At the DFT (r2SCAN) level, Sc₇GeS₅ [Cmcm] shows a (ρλ)_max (worst transport axis) of 34.1 ×10⁻¹⁶ Ω m².